Calculations on monoclinic CrO4Zn (P2_1/c) with r2SCAN shifted to the HSE06 gap yield a direct optical absorption onset E_onset at 1 μm⁻¹ of 3.70 eV, a calculated absorption onset energy minus bandgap of 0.11 eV, a direct optical absorption onset E_onset at 10 μm⁻¹ of 3.90 eV, an optical absorption coefficient for vertical transitions at a wavelength of 589 nm of 0.00 per μm and an ideal solar cell efficiency η (thickness L = 0.5 μm, direct absorption) of 0.6 %.